First-principles data

As1 Bi1 Nb2 S4 [P-3m1]
functional: GGA-PBE
density of states within about 0.2 eV of the Fermi level: 0.290 states/eV per atom

C1 Ge1 Sn2 [P-4m2]
functional: GGA-PBEsol
density of states within about 0.2 eV of the Fermi level: 0.180 states/eV per atom
mean Fermi velocity: 3.905 10⁵ m/s

PtTe2 [P-3m1]
functional: r²SCAN
density of states within about 0.2 eV of the Fermi level: 0.381 states/eV per atom
mean Fermi velocity: 5.391 10⁵ m/s

Ta1 Te8 V1 [P422]
functional: SCAN
density of states within about 0.2 eV of the Fermi level: 0.222 states/eV per atom
spin polarisation near the Fermi level: -22.00 %
largest spin moment on one atom: 1.520 μB